Calculated properties

CdHg2Zn2Se5 [R3m], R3m order with 12% unlike pairs / HSE (remark: doubtful: it includes the strain energy of another functional's geometry) / energy relative to the R3m ordering with 0% unlike pairs: -0.355 meV atom⁻¹